Simulation summary

Crystal; Symmetry; Case; Functional; Remark; Result
tetragonal MgAu2F12; P-4m2; at 1 GPa; r2SCAN+D3(BJ); -; volume 14.5 Å3/atom
cubic Na2LiGaF6; Fm-3m; -; r2SCAN meta-GGA; -; volume 11.2 Å3/atom
trigonal BaMg2P2O8; P-3; -3% biaxial strain in the (0001) plane, other dimensions held; TASK; doubtful; directionally averaged hole effective mass (harmonic mean) 5.107 m₀
monoclinic Sc6TeSe4; C2/m; on the lattice of Sc6TeS4; HSE06 hybrid DFT; -; computed band-gap energy 0.00 eV